{"compound": "reaction HBr* → Br* + H* on Sc/Si-terminated ScSi(010) (axes c < a < b)", "method": "rev-vdW-DF2", "remark": "the saddle is mainly another motion than the bond's breaking", "length of the breaking Br-H bond in the transition state [angstrom]": 1.50, "TS imaginary mode frequency with a frozen slab (absolute value) [cm^-1]": 50, "transition-state net Bader charge of the adsorbate [e]": -0.20, "ZPE difference between transition state and initial state [eV]": -0.03}